amorphous InGaZnO4 of low density (5.53 g/cm³), interstitial H (charge 0; as H on metal; nearest metals Zn at 1.8 Å, Zn at 1.8 Å, Zn at 2.5 Å, Zn at 2.6 Å and Ga at 2.8 Å)
functional: DFT (r2SCAN)
remark: not checked against measurements; a learned potential made the glass; the structure isn't a minimum in HSE06; this form is never the stable one in HSE06
standard deviation of the whole ESR pattern from In, Ga and H hyperfine splittings: 13.5 mT
standard deviation of the whole ESR pattern from In, Ga and H hyperfine splittings (without the nucleus that adds most): 2.4 mT
participation ratio of the spin (as a share of a cell of about 170 atoms): 0.055